Computed values

[r2SCAN] InF2 (indium fluoride) (C2/m): n-type DOS effective mass = 0.58 m_0, effective density of states in the conduction band at room temperature = 1.1e+19 cm^-3, energy offset of the second conduction band from the first = 2.92 eV, effective mass of holes = 2.9 m_0, m_dh* = 6.1 m_0, effective DOS N_v (T = 300 K) = 3.8e+20 cm^-3
[r2SCAN] Sr-Cu-Au compound SrCuAu11 (C2/m): cell volume per atom = 18.8 Å^3/atom
[r2SCAN+rVV10] Hg2AuInS4 (mercury gold indium sulfide) (I-42m): ΔE_f = -0.28 eV/atom
[r2SCAN] Y-Pd-Zn compound Y5Pd4Zn (P4/mmm): ΔE_f = -0.79 eV/atom
[r2SCAN] Cu-Ag compound Cu5Ag4 (I4/mmm): Cu-3d N(E_F) per eV per Cu atom = 0.095, Ag-4d N(E_F) per eV per Ag atom = 0.042
[r2SCAN] Sr3CoTaO7 (strontium cobalt tantalum oxide) (Aea2): average spin moment per Co atom including induced moments = 3.66 μ_B
[r2SCAN] Y-Pd-Sn compound Y3Pd2Sn3 (P-62m): interband ε_2 at 3 eV = 14, interband ε_2 at 5 eV = 6.5
[r2SCAN+rVV10 shifted to the HSE06 gap] LiCeCl5 (lithium cerium chloride) (C2/c): refractive index n (λ → ∞) = 1.83, optical permittivity ε_opt = 3.36, refractive index n (λ = 589 nm) = 1.94, zero-frequency electronic birefringence Δn(0) = 0.092, optical birefringence at 589 nm = 0.117, Abbe number (ν_d) = 8.3
[r2SCAN] Ti-Zn compound TiZn2 (Fd-3m): spectral reflectance R(λ) at 450 nm = 47 %, spectral reflectance R(λ) at 550 nm = 54 %, spectral reflectance R(λ) at 633 nm = 58 %, spectral reflectance R(λ) at 650 nm = 58 %
[r2SCAN+U+rVV10] MgMn3Br8 (magnesium manganese bromide) (R-3m): magnetic moment per atom = 0.00 μB/atom
[r2SCAN+rVV10] PtIr2Te6 (platinum iridium telluride) (C2/m): single-crystal elastic constant C44 = 24.7 GPa, single-crystal elastic constant C55 = 56.3 GPa, single-crystal elastic constant C66 = 38.4 GPa, single-crystal elastic constant C15 = -13.9 GPa, single-crystal elastic constant C25 = 2.0 GPa, single-crystal elastic constant C35 = -14.6 GPa
[r2SCAN] Pb5Bi17O23(PO4)5 (Cm): minimum P–O interatomic distance = 1.53 Å, minimum Bi–O interatomic distance = 2.07 Å, minimum Pb–O interatomic distance = 2.32 Å
[r2SCAN+U] LiFeSe4O10 (Pnc2): B/G = 1.68, v_l = 4.93 km s⁻¹, shear sound velocity = 2.84 km s⁻¹, Debye velocity = 3.16 km s⁻¹, Debye temperature (Θ_D) = 398 K, minimal lattice thermal conductivity (k_min) = 1.1 W m-1 K-1
[r2SCAN] Zr-Ru-Ga compound ZrRuGa (P-62m): N(E_F) = 0.27 per eV per atom
[r2SCAN] Hf3ZrBN3 (Pm-3m): electric field gradient (EFG) V_zz at hafnium nuclei = -25.9 ×10²¹ V/m², η_Q(Hf) = 0.00, abs(C_Q) for Hf = 2109 MHz, maximum hafnium nuclear quadrupole resonance (NQR) frequency = 452 MHz, electric field gradient (EFG) V_zz at zirconium nuclei = 0.00 ×10²¹ V/m², electric field gradient (EFG) V_zz at boron nuclei = 0.00 ×10²¹ V/m²
[r2SCAN] Y2Zn3In (Fmmm): average net Bader charge per Y atom = 1.61 e, average net Bader charge per Zn atom = -0.72 e, average net Bader charge per In atom = -1.07 e